reaction [Zn(H2O)6]²⁺ + C4H4O4²⁻ ⇌ [Zn(C4H4O4)(H2O)5] + H2O in aqueous solution, ligand, in any protonation state: succinate by PBE0-D3(BJ)/SMD//B3LYP-D4 with no outer waters (remark: the same calculation in ωB97M-V/SMD missed its lab check; the method's mean absolute error on like measurements is 8.8 log units) → log10 of the binding constant at 25 °C 11.6